{"compound": "CH3NC(CH3)NCH2(a) → CH3NC(CH3)NCH(a) + H(a) on the Ru(0001) facet", "method": "RPBE//rev-vdW-DF2", "remark": "not checked against measurements", "reaction energy for separately adsorbed reactants and products [eV]": -0.11}
{"compound": "amorphous SiO2 with 4.1 OH per nm²", "system": "bis(acetylacetonato)dicarbonylruthenium adsorbed on a full inhibitor layer of bis(dimethylamino)dimethylsilane (bound by SiMe2(NMe2)2 + H* → SiC4H12N* + C2H7N; 2.1 per nm²), less one molecule per cell,, 1.45 nm² cell", "method": "transition-state theory on rev-vdW-DF2//r2SCAN+rVV10", "remark": "not checked against measurements; one patch of a glass that a learned potential made; the reference layer relaxed to a lower form; the slab has a lower form; with estimated vibrations", "Arrhenius parameter Ea of molecular desorption at 250 °C [eV]": 0.84, "log10(k_des/s⁻¹) for molecular desorption at 150 °C": 8.7, "log10(k_des/s⁻¹) for molecular desorption at 250 °C": 10.6, "log10(k_des/s⁻¹) for molecular desorption at 350 °C": 11.9}
{"compound": "the aqueous oxidation of the Si-Si bond of SiH(SiH3)(OH)-SiH3 (a cluster model of silicon) by H2O2", "system": "3 further explicit waters, etchant at 1 mol/L, one-step oxidation", "method": "r2SCAN-D4/SMD//B3LYP-D4", "remark": "this method missed its lab check; a lower path may exist", "free energy of activation ΔG_act (25 °C, max. rise from reactants or any prior minimum) [kJ/mol]": 63.5, "log10(k_Eyring/s⁻¹) per bond at 25 °C with 1 mol/L etchant": 1.7}
{"compound": "hydrogen in-diffusion at Cu(100)", "system": "1.7 H/nm², most stable surface site → most stable subsurface site within the top 2.15 Å", "method": "BEEF-vdW on rescaled rev-vdW-DF2 geometries", "overall electronic energy barrier (w/o ZPVE) [eV]": 0.93}
{"compound": "amorphous HfO2 with 6.7 OH per nm²", "system": "Mo atom (bonded to 2 O and 2 Cl, and to 2 O of the surface) of intact adsorbed MoO2Cl2, coverage 0.84 per nm²", "method": "PBEsol ΔSCF on r2SCAN+rVV10 geometries", "remark": "its lab check passed, but had no case like this; one small patch, and a learned potential made the glass; its calibration, in a metal, may not carry over; less sure, as electrons probably drifted into a level that the hole pulls down; functionals disagree widely; less sure for a transition metal in a compound", "Mo 3d5/2 core-electron binding energy (CEBE) from the adsorbate-free substrate's vacuum level on a scale anchored to one measured line [eV]": 236.78}
{"compound": "low-density amorphous InGaZnO4 (5.24 g/cm³)", "system": "Zn atom (neighbours O at 1.92, 2.01 and 2.10 Å; H at 1.74 Å; nearest metal Zn at 2.91 Å; 1.74 Å from the defect) at an O vacancy holding one H (charge 0; as H on metal; the missing O was bonded to 2 In and 2 Zn; nearest metals In at 1.8 Å, In at 2.2 Å, Zn at 2.3 Å, Zn at 2.5 Å and Ga at 4.0 Å)", "method": "LAK on r2SCAN geometries", "remark": "not checked against measurements; a learned potential made the glass; the isotropic part lacks core polarization; this form is never the stable one in HSE06", "isotropic part of the ⁶⁷Zn hyperfine interaction [MHz]": 36.6, "⁶⁷Zn hyperfine principal value (smallest in magnitude) [MHz]": 33.0, "zinc-67 principal hyperfine parameter A of intermediate magnitude [MHz]": 34.0, "⁶⁷Zn HFC tensor principal value of greatest magnitude [MHz]": 42.6}
{"compound": "ionizing collision of an electron with a free ZrClI molecule producing ZrCl + I⁺ + 2e", "method": "ωB97M-V//ωB97X-D3(BJ)", "remark": "not checked against measurements; includes a large, rough spin-orbit shift; a ground state's spin is unsure", "thermodynamic energy threshold E_thr at 0 K [eV]": 14.13}
{"compound": "4H-CSi", "system": "Fe_Si, 4H polytype, charge -1, spin 5/2, on the hexagonal site of Si, about C3v symmetry, nucleus: Fe with 4 C at 2.00 to 2.01 Å, part of the defect and with the most spin", "method": "PBEsol on HSE06 geometries", "N↑ − N↓ in the atom's Voronoi cell [electrons]": 3.542}
{"compound": "corundum-type Ga2O3", "system": "Ge_Ga, q = +1, defect density 1×10²⁰ cm⁻³, without phonon-carrier scattering, orientational average", "method": "PBEsol (partly with r2SCAN force constants) + T-matrix and Boltzmann transport", "remark": "the same calculation in r2SCAN missed its lab check on dopants that give free carriers; the defect's scattering is probably a little low", "phonon thermal conductivity degradation (T = 300 K) [%]": 1.5, "extra thermal resistivity at T = 300 K [m K/kW]": 1.0}
{"compound": "θ-Al2O3", "space_group": "C2/m", "system": "interstitial H, charge 0, spin 1/2, about Cs symmetry, nucleus: O with 4 Al at 1.82 to 2.00 Å, 2.25 Å from the atom with the most spin, mean of 2 alike", "method": "PBEsol on HSE06 geometries", "remark": "this charge is never the stable one", "isotropic hyperfine parameter a for ¹⁷O [MHz]": -22.5, "¹⁷O anisotropic HFCC A_aniso (A∥ = A_iso + 2A_aniso) [MHz]": -5.04, "nuclear quadrupole coupling constant of ¹⁷O [MHz]": -0.82, "N↑ − N↓ in the atom's Voronoi cell [electrons]": 0.030}
{"compound": "wurtzite GaN co-doped with Ca (16.7% of cation sites) and Ti (16.7% of cation sites)", "system": "(0001) film, biaxial strain ε = +2%, one quasi-random cation arrangement in a Ga32Ca8Ti8N48 cell", "method": "DFT (r2SCAN)", "remark": "not checked against measurements", "thickness-extensional coupling factor squared, k_t² [%]": 6.8}
{"compound": "Si(110) with top-site H termination (one H per top Si atom) and 2.4 F per nm² substituted for H", "system": "1.25 nm² supercell", "method": "r2SCAN+rVV10", "avg. Bader partial charge prior to modification, surface Si binding 1 added F [e]": 0.67, "q_Si from Bader analysis, averaged over surface Si with 1 bonded added F, after modification [e]": 0.78, "pre-modification average Si–Si back-bond distance (bonds that remain unbroken) at surface Si sites that bind 1 added F [angstrom]": 2.346, "final mean length of surviving Si–Si back bonds at surface Si coordinated by 1 added F [angstrom]": 2.347}